Task: estimate the transition-state theory on optB88-vdW//r2SCAN+rVV10 result for the reaction MoO2Cl2 → MoO2Cl* + Cl* at a full inhibitor layer of trimethoxy(propyl)silane (bound by Si(nPr)(OMe)3 → SiC6H15O3* + ½ H2; 1.9 per nm²), less one molecule per cell, on clean Ru(0001) (1.57 nm² periodic slab, gas held at 10 Pa) (remark: not checked against measurements; an upper limit; with estimated vibrations).
Answer: log10 of the reactive uptake coefficient at 400 °C 0.0

Task: estimate the transition-state theory on optB88-vdW//r2SCAN+rVV10 result for the reaction Mo(PhEt)2 → C16H19Mo* + H* (by C-H scission; Mo(PhEt)2 = bis(ethylbenzene)molybdenum) on clean W(110) (1.13 nm² periodic slab, gas held at 10 Pa) (remark: r2SCAN+rVV10 missed its lab check on sticking probabilities; a lower, reacted state exists; a structure isn't fully relaxed; crowded by its periodic images).
Answer: log10 of the reactive uptake coefficient at 250 °C 0.0

Q: What does transition-state theory on optB88-vdW//r2SCAN+rVV10 give for the reaction MoOCl4 → MoOCl2* + Cl* + Cl* (in which further bonds part too) on clean C54-TiSi2(001) surface (1.57 nm² periodic slab, gas held at 10 Pa) (remark: r2SCAN+rVV10 missed its lab check on sticking probabilities; a lower, reacted state exists; an upper limit; no saddle was found; other bonds change too; the slab has a lower form)?
A: The log10 of the reactive uptake coefficient at 250 °C is 0.0.

Task: estimate the transition-state theory on r2SCAN+rVV10 result for the reaction [C3H7O]* + Ru(EtCp)2 → EtCp* + [C3H7O]Ru(EtCp) (Ru(EtCp)2 = bis(ethylcyclopentadienyl)ruthenium) at a full inhibitor layer of isopropanol (bound by iPrOH → C3H7O* + ½ H2; 5.0 per nm²) on clean TiN(100) surface (1.78 nm² periodic slab, gas held at 10 Pa) (remark: not checked against measurements; from a constrained structure, not a true saddle; with estimated vibrations).
Answer: log10 of the reactive uptake coefficient at 250 °C -84.4

Task: estimate the transition-state theory on optB88-vdW//r2SCAN+rVV10 result for the reaction AlHMe2 → AlMe2* + H* (AlHMe2 = hydridodimethylaluminium) on clean Cu(111) (0.88 nm² periodic slab, gas held at 10 Pa) (remark: r2SCAN+rVV10 missed its lab check on sticking probabilities; no saddle was found).
Answer: log10 of the reactive uptake coefficient at 250 °C 0.0

Task: estimate the transition-state theory on optB88-vdW//r2SCAN+rVV10 result for the reaction Ru(PhEt)(Et-chd) → Ru(PhEt)* + Et-chd (Ru(PhEt)(Et-chd) = (1-ethyl-1,4-cyclohexadiene)(ethylbenzene)ruthenium) at a full inhibitor layer of (dimethylamino)trimethylsilane (bound by SiMe3(NMe2) + H* → SiC3H9* + C2H7N; 2.8 per nm²) on amorphous SiO2 with 4.1 OH per nm² (1.45 nm² cell, gas at 10 Pa) (remark: not checked against measurements; a higher saddle may lie on the way; from a constrained structure, not a true saddle; one patch of a glass that a learned potential made; the constraint may raise the top; the slab has a lower form; the top is only rough; with estimated vibrations).
Answer: log10 of the reactive uptake coefficient at 250 °C -36.5

Task: estimate the transition-state theory on r2SCAN+rVV10 result for the reaction MoCl5 → MoCl4* + Cl* at a full inhibitor layer of tris(dimethylamino)(methyl)silane (bound by SiMe(NMe2)3 → SiC5H15N2* + C2H6N*; 1.3 per nm²) on clean Mo(110) (1.54 nm² periodic slab, gas held at 10 Pa) (remark: not checked against measurements; an upper limit; the inhibitors move aside, over an unknown barrier; with estimated vibrations).
Answer: log10 of the reactive uptake coefficient at 400 °C 0.0

Task: estimate the transition-state theory on HSE06-D3(BJ)//r2SCAN+rVV10 result for the reaction O-H* + MoOF4 → O-MoOF3* + HF on beta-Si3N4 (0001) with 6.0 OH and 6.0 NH groups per nm² (1.50 nm² periodic slab, gas held at 10 Pa) (remark: r2SCAN+rVV10 missed its lab check on sticking probabilities; from a constrained structure, not a true saddle; the slab has a lower form; with estimated vibrations).
Answer: log10 of the reactive uptake coefficient at 250 °C -5.7

Q: What does transition-state theory on optB88-vdW//r2SCAN+rVV10 give for the reaction Mo(C6H6)2 → Mo(C6H6)* + C6H6 on a-Al2O3 with a surface OH coverage of 7.2 per nm² (1.11 nm² periodic slab, gas held at 10 Pa) (remark: r2SCAN+rVV10 missed its lab check on sticking probabilities; a higher saddle may lie on the way; a lower path may exist; a structure isn't fully relaxed; an upper limit; one patch of a glass that a learned potential made; the slab has a lower form)?
A: The log10 of the reactive uptake coefficient at 250 °C is -9.6.

Task: estimate the transition-state theory on r2SCAN+rVV10 result for the reaction O-H* + MoO2Br2 → O-MoO2Br* + HBr on amorphous Ta2O5 with 4.7 OH per nm² (1.27 nm² cell, gas at 10 Pa) (remark: this method missed its lab check on sticking probabilities; a lower path may exist; one patch of a glass that a learned potential made; the slab has a lower form; with estimated vibrations).
Answer: log10 of the reactive uptake coefficient at 250 °C 0.0

Q: What does transition-state theory with Eckart tunneling on ωB97M-V//ωB97X-D3(BJ) give for the gas-phase reaction MoCl5 + Si(CH3)(OSiH3)3 → Mo(CH3)Cl4 + SiCl(OSiH3)3 (second reactant: a molecular model of a methyl; surface modeled: a low-k organosilicate) (remark: not checked against measurements)?
A: The log₁₀ reaction probability per collision (100 °C, high-pressure limit) is -26.9, the log₁₀ reaction probability per collision (200 °C, high-pressure limit) is -22.8, the log₁₀ reaction probability per collision (300 °C, high-pressure limit) is -20.2 and the log₁₀ reaction probability per collision (400 °C, high-pressure limit) is -18.2.

Q: What does transition-state theory with Eckart tunneling on ωB97M-V//ωB97X-D3(BJ) give for the gas-phase protolysis Cu(acac)2 + HI → Cu(acac)I + Hacac (Hacac: acetylacetone (enol), acac: acetylacetonate) (remark: this method missed its lab check on rates; overstated, as the saddle lies below the reactants)?
A: The log₁₀ reaction probability per collision (100 °C, high-pressure limit) is -4.3, the log₁₀ reaction probability per collision (200 °C, high-pressure limit) is -4.3, the log₁₀ reaction probability per collision (300 °C, high-pressure limit) is -4.4 and the log₁₀ reaction probability per collision (400 °C, high-pressure limit) is -4.4.

Task: estimate the transition-state theory with Eckart tunneling on ωB97M-V//ωB97X-D3(BJ) result for the gas-phase reaction CH3C(O)OH + Si(NH2)(OSiH3)3 → NH3 + Si(OSiH3)3(OC(O)(CH3)) (second reactant: a molecular model of an amino group on oxide; surface modeled: silicon oxynitride) (remark: not checked against measurements; overstated, as the saddle lies below the reactants).
Answer: log₁₀ reaction probability per collision (100 °C, high-pressure limit) -6.3, log₁₀ reaction probability per collision (200 °C, high-pressure limit) -6.6, log₁₀ reaction probability per collision (300 °C, high-pressure limit) -6.9 and log₁₀ reaction probability per collision (400 °C, high-pressure limit) -7.0